RbMn$_2$CuAs$_2$ in P4/nmm; r2SCAN+rVV10; net magnetic moment μ 0.00 μB/atom
CdI2-type YbI$_2$; PBE; net magnetic moment μ 0.00 μB/atom
BeSbF$_5$ in Pnma; r2SCAN+rVV10; theoretical min. direct gap 5.78 eV
InAl4P5 in Pna21; DD-RSH-CAM with spin-orbit coupling; theoretical energy by which the lowest direct gap exceeds the band gap with the DD-RSH-CAM functional 0.02 eV
Bi2OCl2F2 in P-1; HSE06; theoretical min. direct gap 4.75 eV
V$_2$Cl$_5$F in Fdd2; r2SCAN+U; mass per unit volume 2.69 g/cm3; energy relative to competing phases 21 meV/atom
HfTa2Os2B2 in Cmmm; r2SCAN; net magnetic moment μ 0.00 μB/atom
NaCu$_3$S$_3$ in P-6m2, spin-paired calculation; r2SCAN; mass per unit volume 4.30 g/cm3; cohesive energy E$_c$ 3.54 eV per atom; density of states at the Fermi level 0.941 per eV per atom
Li$_7$N$_2$Cl in R-3m; HSE06; theoretical min. direct gap 2.63 eV; mass per unit volume 1.59 g/cm3; energy relative to competing phases 1 meV/atom
Mn$_2$Rh$_4$PbGe in P4/nmm; r2SCAN; E$_f$ -0.43 eV per atom
GdReO4I2 in I-4m2; r2SCAN; mass per unit volume 5.48 g/cm3; energy relative to competing phases 26 meV/atom; cohesive energy E$_c$ 5.14 eV per atom
LaNiC$_2$ in I4$_1$md; r2SCAN; G-modulus 55 GPa; E 146 GPa